## (2×1)-reconstructed Ge(100) with OH/H-capped dimers (one of each per dimer, every OH on the same side of the row) after OH→Cl exchange of 3.1 per nm², reaction OH(surface) + HCl(g) → Cl(surface) + H2O(g), surface unit cell of 1.28 nm²
RPA@PBEsol//r²SCAN+rVV10 results
remark: r2SCAN+rVV10 missed its lab check on metals
mean reaction energy (from zero up to this coverage): -0.60 eV